DFT results

Calculations on a neutral Li vacancy in LiH2AsOF6 in Imma (44-atom cell, from the pure elements) with DFT-PBEsol yield a ΔEf of 6.6 eV. With PET-MAD-S 1.6+D3(BJ) (machine-learned potential), we obtain for a neutral bismuth antisite on the antimony site (site 1 of 5) in BiSb₅Te₉ in P3m1, no. 156 (45-atom cell, from the pure elements) a ΔEf of -0.3 eV. With WC, we obtain for a neutral Ba vacancy (site 2 of 2) in Ba2Se3S in P1 (36-atom cell, from the pure elements) (remark: doubtful: it includes the strain energy of another functional's geometry) a ΔEf of 6.3 eV. With DFT-PBEsol, we obtain for a neutral vanadium vacancy in NbVF₆ in Fm-3m, no. 225 (32-atom cell, from the pure elements) (remark: not the ground state) a ΔEf of -0.4 eV. Calculations on a neutral B vacancy in Tl3BO3 in P63/m (28-atom cell, from the pure elements) with DFT (r2SCAN) yield a ΔEf of 9.1 eV. With hybrid DFT (HSE06), we obtain for a neutral Sn vacancy (site 4 of 4) in Sn5Ge7 in P2 (24-atom cell, Sn-rich) (remark: doubtful: it includes the strain energy of another functional's geometry) a ΔEf of 3.0 eV. With SOGGA, we obtain for a neutral ruthenium vacancy in YRuGa in P-6m2, no. 187 (36-atom cell, from the pure elements) (remark: doubtful: it includes the strain energy of another functional's geometry) a ΔEf of 0.9 eV. With DFT (LDA), we obtain for a neutral lead vacancy in HgPb₂Br₄ in C2/m, no. 12 (35-atom cell, from the pure elements) (remark: doubtful: it includes the strain energy of another functional's geometry) a ΔEf of 1.6 eV.